At the r²SCAN level, a (010) film of Nb3MoRu2 (about 13 Å thick ({110} on the underlying cubic axes), with Ni for the outermost Ru) shows a workfunction of 4.00 eV.
At the HSE level, the (11-20) facet of MnPtGe (space group P-6m2) (6.4 Å slab) shows a computed bandgap energy of 0.00 eV.
According to r²SCAN, the (11-20) surface of Sc3GeS2 (space group P-3m1) (7.4 Å film) has an average nearest-neighbor distance ⟨dNN⟩ of 2.567 Å, a distance between the top and bottom atomic planes of the slab of 6.227 Å and a shortest interatomic distance d_min of 2.492 Å.
According to MACE-MPA-0 (machine-learned potential), FeCo4Pd6Cu (space group Pmm2) has an atomic volume of 13.6 Å³ per atom.